Calculated properties

fluorinated monoclinic ZrO2(-111), with 18.0 F per nm², band of the Zr-F stretch of F bonded to Zr (6 modes per cell), 1.3 nm² cell by DFT-PBEsol (remark: such values missed their lab check in r2SCAN+rVV10) => harmonic wavenumber (intensity-weighted mean) 650 cm-1
monoclinic HfO2 (P21/c, No. 14), Si–Al defect pair (Si_Hf–Al_Hf), charge -1, C1 symmetry, local vibrational mode: the 3rd highest of 3 by DFT-r2SCAN (remark: its lab check passed, but had no case like this; may lie within the host's longitudinal optical band) => harmonic wavenumber 856 cm-1, harmonic wavenumber (³⁰Si in place of ²⁸Si at the defect's Si) 848 cm-1